{"formula": "V_O–H complex near the a-Al2O3/a-InGa3Zn2O8 interface", "case": "2.6 Å into the a-InGa3Zn2O8 from interface 1", "xc": "HSE06 hybrid DFT", "remark": "one site in one model; the glass itself may hold the carrier; the passivant doesn't stay bonded at the defect; includes a wider rearrangement of the stack; this method missed its lab check", "(+3/+1) charge transition level above the a-InGa3Zn2O8 VBM [eV]": 2.63}
{"formula": "O vacancy near the amorphous HfO2/amorphous InGa3Zn2O8 interface", "case": "at a depth of 1.0 Å in amorphous HfO2 from interface 1, 3-fold coordinated by Hf", "xc": "HISS", "remark": "one site in one model; one charge is only metastable; the same calculation in HSE06 missed its lab check", "(+1/0) charge transition level above the a-InGa3Zn2O8 VBM [eV]": 4.61}